Calculated properties

HSE06 on r2SCAN geometries predicts that an O atom (bonded to 2 In and 2 Ga; 3.35 Å from the defect) at an O vacancy (charge 0; the missing O was bonded to 1 In, 1 Ga and 1 Zn; nearest metals In at 1.7 Å, Ga at 1.7 Å, Zn at 2.4 Å, Ga at 3.0 Å and Zn at 3.7 Å) in amorphous InGaZnO4 of low density (4.75 g/cm³) (remark: such values missed their lab check; a learned potential made the glass) has a nuclear quadrupole coupling constant C_Q of ¹⁷O of 4.19 MHz.